First-principles data

Task: estimate the vdW-DF2 result for a (110)-oriented slab of NiAg (t ≈ 8 Å, outermost Ag atoms replaced with Li).
Answer: density of states within about 0.2 eV of the Fermi level 1.324 states/eV per atom, spin polarisation near the Fermi level -70.88 % and largest spin moment on one atom 0.464 μB

Q: What does EAM (force field) give for TiCoCuAl (space group Pmm2) (remark: doubtful: it relaxed to a cell whose proportions differ from the given one's by over 8%)?
A: The lowest optical phonon at the zone centre (negative if imaginary) is 101.0 cm⁻¹.

Task: estimate the PET-OMat-S (machine-learned potential) result for Sc3AlInN5 (space group Cmcm).
Answer: highest zone-centre vibration of the computed cell 654.3 cm⁻¹ and energy of mixing from Sc3In2N5 and Sc3Al2N5 in the I4/mmm structure 12.05 meV/atom

Task: estimate the PBEsol result for a (0001) slab of rhombohedral V$_2$O$_3$ (film 9.5 angstroms in thickness).
Answer: surface energy 1.89 J/m²

Q: What does HSE06 give for a Sb substitutional on S (next to 3 Hg and 1 Zn) in ordered Mg$_{0.25}$Hg$_{0.25}$Zn$_{0.5}$S (space group P3m1) (substituted fraction x = 1/16)?
A: The calculated gap between filled and empty levels is 0.000 eV.

Q: What does r2SCAN give for a (10-10) slab of AlN (film 16.2 angstroms in thickness)?
A: The surface energy is 2.45 J/m².

Task: estimate the r2SCAN result for a N substitutional on O (site 1 of 2) in ordered Sn$_{0.5}$Si$_{0.5}$O$_2$ (space group C222$_1$) (substituted fraction x = 1/16) (remark: doubtful: it includes the strain energy of another functional's geometry).
Answer: substitution energy 4.90 eV

Q: What does LAK give for IrRuO4 (space group Cmmm)?
A: The formation energy is -1.23 eV per atom.